compound	system	method	remark	Ni-H distance (new bond in the first product) [Å]	Ni-H Mayer bond order (new bond in the first product)	Hirshfeld charge on the Ni in the first product [e]
vapor-phase reaction of NiCl$_2$(TMEDA) with BH$_3$ to form NiHCl(TMEDA) and BH$_2$Cl	tmeda: tetramethylethylenediamine	ωB97X-D3(BJ)	a ground state's spin is unsure	1.56	0.90	0.18